{"formula": "hydrogen interstitial defect in amorphous In-Ga-Zn oxide of metal composition In:Ga:Zn = 2:1:3", "xc": "DD-PBE0", "remark": "a learned potential made the glass; not checked against measurements; some of its traps are shallow in r2SCAN, and may ionise in a larger cell", "standard deviation over samples of the transition level (+1/-1, between each charge's most stable site) [eV]": 0.27}
{"formula": "H at an interstitial site in amorphous InGaZnO4 formed by cooling at 3 K/ps", "xc": "HSE06 (relaxed in HSE06)", "remark": "a learned potential made the glass; not checked against measurements; the RPA puts such levels lower in energy", "standard deviation over samples of the transition level (+1/-1, between each charge's most stable site, counting only the hydride at -1) [eV]": 0.11}